Simulation summary

We ran r2SCAN+rVV10 on MoOsN₄H₂ [Pm, #6] and found that its net magnetic moment μ is 0.00 μB per atom.
When Li2Mg5Ti3O5N3F2 [P4/mmm] is calculated with r2SCAN+rVV10, the net magnetic moment μ is 0.00 μB per atom.